Calculated properties

Crystal & Space group & System & Theory & Remark & Result \\
\hline
elementary step (CH₃)₃CNH₂* + O* → (CH₃)₃CNH* + OH* on Mo(110) & - & - & harmonic transition-state theory on RPBE//rev-vdW-DF2 & - & lg(k_rev/s⁻¹) at 300 °C, site-normalised, unit coverages 9.0 \\
aqueous [Y(NH3)(OH)(H2O)6]²⁺ & - & dodecahedral, singlet & ωB97M-V/SMD//B3LYP-D4 with no outer waters & - & E(HOMO) -10.388 eV; LUMO energy (may be a diffuse state) 0.329 eV; implicit solvation energy -902.8 kJ/mol; electric dipole moment with respect to the center of mass 6.24 D \\
gas-phase dissociative ionization e⁻ + BH2(NHMe) → BH2⁺ + NHMe + 2 e⁻ & - & - & ωB97M-V//ωB97X-D3(BJ) & not checked against measurements & 0 K thermochemical threshold energy 14.07 eV \\
Si₂V(10-10) & No. 180 & outer planes as cut: Si/Si2/V/Si2 at depths of 0.0/0.6/1.3/1.9 Å & rev-vdW-DF2 & not checked against measurements & surface energy per unit area (at mid-range chemical potentials) 2.4 J m-2; surface energy per unit area (Si-poor limit) 2.6 J m-2; surface energy per unit area (Si-rich limit) 2.2 J m-2 \\
Pt-site Re in free-standing 1T-PtSe₂ single layer & - & - & r2SCAN+rVV10 with spin–orbit coupling & such values missed their lab check & E(+/0) - E_VBM -0.22 eV; E_CBM - E(+/0) 1.61 eV; vacuum-aligned ε(+1/0) -5.97 eV; E(0/−) - E_VBM 1.48 eV; E_CBM - E(0/−) -0.08 eV; vacuum-aligned ε(0/-1) -4.27 eV \\
gaseous tantalum pentaiodide (TaI5) & - & Ta atom (bonded to 5 I), free gas-phase molecule & RPBE ΔSCF on r2SCAN+rVV10 geometries & its lab check passed, but lacked some of these elements; its calibration, in a metal, may not carry over; less sure for a transition metal in a compound & Ta 4f7/2 core ionization energy (vacuum-level reference, calibrated using one measured peak) 31.73 eV \\
gas-phase reaction e + GeHI₂ → GeI₂ + H⁺ + 2e & - & - & B2GP-PLYP-D3(BJ)//ωB97X-D3(BJ) & not checked against measurements & 0 K thermochemical threshold energy 15.00 eV \\
a-InGaZnO (In:Ga:Zn = 4:2:3) & - & Ga atom (bonded to 5 O; 3.64 Å from the defect) at interstitial H (charge -1; as a hydroxyl; nearest metals Zn at 2.5 Å, In at 2.7 Å, In at 2.7 Å, In at 2.9 Å and Ga at 3.1 Å) & DFT (r2SCAN) & not checked against measurements; a learned potential made the glass; it may ionize in a larger cell; metals trap two of the electrons, and in HSE06 such forms are almost never as stable as charge +1; without the cell's charged background, about 0.2 eV higher per unit of positive charge; with the core hole its sign may differ & initial-state chemical shift of the Ga 1s binding energy from its mean in the defect-free film 0.21 eV; Ga 1s BE shift (initial state only, same atom, defective minus pristine) 0.11 eV \\
O-site N dopant in amorphous InGaZnO (In/Ga/Zn = 2/1/1) & - & - & HISS & a learned potential made the glass; not checked against measurements, and a related check on crystals missed & σ of ε(+1/-1) over sites 0.28 eV; site-to-site standard deviation of the charge transition level ε(+1/-1) relative to the VBM 0.30 eV \\
gas-phase dissociative electron attachment e⁻ + ZnMe(SH) → ZnMe + SH⁻ & - & - & r2SCAN-D4//ωB97X-D3(BJ) & not checked against measurements & 0 K thermochemical threshold energy 1.44 eV \\
amorphous SiO₂ with a methylated surface, used as a model of SiOCH, having 2.8 Si-CH₃ and 1.4 OH per square nanometer & - & reaction O-H* + Ru(chd)(CO)3 → O-Ru(CO)3(chd·H)* (Ru(chd)(CO)3 = tricarbonyl(1,3-cyclohexadiene)ruthenium) at a full inhibitor layer of (dimethylamino)trimethylsilane (bound by SiMe3(NMe2) + H* → SiC3H9* + C2H7N; 0.7 per nm²), 1.45 nm² surface unit cell, gas-phase pressure of 10 Pa & transition-state theory on HSE06-D3(BJ)//r2SCAN+rVV10 & not checked against measurements; from a constrained structure, not a true saddle; one patch of a glass that a learned potential made; the slab may have a lower form; with estimated vibrations & base-10 logarithm of the unimolecular rate constant from the adsorbed state in s⁻¹ at 250 °C -28.2 \\
tetragonal (P42/nmc) HfO2 with Al on 12.5% of the cation sites and compensating vacancies on 3.12% of the O sites, with the dopants filling adjacent cation planes in turn, normal to the polar phase's a axis & - & stress-free, Hf28Al4O62 cell & DFT (LDA) & the same calculation in r2SCAN+rVV10 missed its lab check; the tetragonal cell is distorted, and is tetragonal only on average; the cell is held, and may deform if free & average clamped static dielectric constant 31.6; minimum principal value of the static relative permittivity tensor at fixed strain 23.6; intermediate principal static dielectric constant at constant strain 33.9; maximum principal value of the clamped static dielectric tensor (constant strain) 37.4 \\
Cu & Fm-3m & solute Ru on the (111) surface, unreconstructed, with the B step (close-packed, with a triangular microfacet), on the vicinal (332) surface with terraces 11.7 Å wide, one Ru per 7.6 Å of step, with Ru in place of a top-layer Cu atom in the terrace's middle & DFT (PBEsol) & - & perpendicular distance d_⊥ above the bulk-terminated terrace -0.06 Å; shortest Ru-Cu interatomic distance 2.50 Å \\
Mg dopant on the Al sublattice at the (21-30)-plane 180° domain wall in wurtzite AlN & - & defect of charge -1, one per 81 Å² of domain wall, -2% biaxial strain at right angles to the polar axis, IDB* advancing by moving its pre-existing kinks (one every 2½ cells) & r2SCAN on r2SCAN+rVV10 geometries & not checked against measurements; uncorrected for its images' field, which can attract the wall & activation energy for the domain wall to step through the defect (easier direction) 1.140 eV; domain-wall step barrier through the defect, harder direction 1.150 eV; overall activation energy for the domain wall to cross the defect, easier direction 1.428 eV; overall migration barrier of the domain wall past the defect in the harder direction 1.464 eV \\
bcc Mo(110) / C11b Re2Al(103) junction & - & layers bottom-up, 6:2 surface cells, max. strain 2.8%, close-packed directions parallel & PBEsol with spin–orbit coupling + Landauer transport & the same calculation in r2SCAN missed its lab check on sharp joins of pure metals; an idealized interface & AR 1.71 fΩ m²; average reflection probability R for electrons incident from the lower Mo side 72.4 %; average reflection probability of electrons arriving from the overlying Re₂Al 43.7 %; areal Landauer conductance 0.3393 ×10¹⁵ S/m² \\
W self-diffusion along the Σ13 (431)[-111] symmetric tilt grain boundary in bcc W & - & - & DFT (r2SCAN) & this method missed its lab check & V_W migration barrier along [-111] 1.03 eV; V_W migration barrier along [2-57] 1.03 eV; diffusion barrier of the W self-interstitial along [-111] 0.73 eV; diffusion barrier of the W self-interstitial along [2-57] 0.73 eV \\
Si(100)-(2×1), with one OH and one H on each dimer, and every OH on the same side of the row & - & Ta atom (bonded to 5 N, and to O of the surface) of intact adsorbed Ta(NMe2)5, coverage 0.85 per nm² & r2SCAN ΔSCF on r2SCAN+rVV10 geometries & not checked against measurements; less sure for a transition metal in a compound & core-level Ta 4f7/2 binding-energy shift (relative to Ta bonded to 5 N in gaseous Ta(NMe2)5) -0.42 eV; initial-state part of the Ta 4f7/2 shift (relative to Ta bonded to 5 N in gaseous Ta(NMe2)5) 0.64 eV; final-state (screening) part of the Ta 4f7/2 shift (relative to Ta bonded to 5 N in gaseous Ta(NMe2)5) -1.06 eV \\
amorphous InGaZnO4 (cooled at 3 K/ps) & - & H atom (neighbours Ga at 1.52 Å (which has 3 O), Zn at 2.18 Å (4 O); nearest O at 2.04 and 2.60 Å) at an O vacancy holding one H (charge -1; as H on metal; the missing O was bonded to 1 In, 1 Ga and 2 Zn; nearest metals Ga at 1.2 Å, Ga at 1.7 Å, Ga at 2.8 Å, Zn at 3.0 Å and In at 3.3 Å) & DFT (r2SCAN) & such values missed their lab check, which had only other elements; a learned potential made the glass; it may ionize in a larger cell; metals trap two of the electrons, and in HSE06 such forms are almost never as stable as charge +1 & nuclear quadrupole coupling constant C_Q of ²H 0.079 MHz; electric-field-gradient (EFG) asymmetry η 0.12 \\
surface-hydroxylated m-HfO₂(-111) (2.3 OH_t and 2.3 OH_br per nm²) & - & surface Hf atom (bonded to 6 O, and to F of the adsorbate; 1.6 Å below the adsorbate-free surface's top heavy atom; one of 2 alike) beside intact adsorbed MoF6, adsorbate coverage of 0.76 per nm² & PBEsol ΔSCF on r2SCAN+rVV10 geometries & its lab check passed, but had no case like this; partly dissociated, with a bond stretched by over 18%; its calibration, in a metal, may not carry over; less sure for a transition metal in a compound & BE(Hf 4f7/2) relative to E_vac of the surface prior to adsorption (single-line experimental calibration) 21.22 eV \\
wurtzite AlN with Sc on 29.2% of the cation sites & - & stress-free, one quasi-random Al34Sc14N48 cell, single domain & r2SCAN+rVV10 & - & d33 17.1 pm/V; d31 -6.3 pm/V; d15 -2.5 pm/V; thin-film piezoelectric coefficient d33,f along c, substrate-clamped 9.91 pm/V \\
Ruddlesden-Popper Sr3Ti2O7 with 2 K for Sr and 2 Ta for Ti in 2 formula units & - & lowest arrangement found, stress-free, space group C2 & r2SCAN+rVV10 & not checked against measurements & mean bond distance around K 2.764 Å; smallest nearest-neighbor distance around K 2.576 Å; K effective coordination number 8.8; max. K displacement from ideal site 0.14 Å; mean bond distance around Sr 2.702 Å; smallest nearest-neighbor distance around Sr 2.513 Å \\
isolated neutral Sc–Sn diatomic system & - & lowest state identified, negative values mean the tin end is negative & scalar-relativistic r2SCAN & - & dipole moment with the atoms 1.2 Å apart -6.80 D; dipole moment with the atoms 1.3 Å apart -6.55 D; dipole moment with the atoms 1.4 Å apart -6.28 D; dipole moment with the atoms 1.5 Å apart -2.52 D; dipole moment with the atoms 1.6 Å apart -2.27 D; dipole moment with the atoms 1.8 Å apart -2.22 D \\
amorphous oxide of In and Ga in the atomic ratio 2:1 & - & Ga atom (bonded to 6 O; 3.96 Å from the defect) at interstitial H (charge -1; as H on metal; nearest metals In at 1.8 Å, In at 2.2 Å, Ga at 2.3 Å, In at 2.6 Å and Ga at 3.5 Å) & HSE06 on r2SCAN geometries & such values missed their lab check; a learned potential made the glass; usually not the lowest form at this charge & ⁷¹Ga NMR quadrupolar coupling parameter C_Q -17.5 MHz \\
gas-phase dissociative ionization e⁻ + PH2(OiPr) → PH2⁺ + OiPr + 2 e⁻ & - & - & r2SCAN-D4//ωB97X-D3(BJ) & not checked against measurements & 0 K thermochemical threshold energy 13.27 eV \\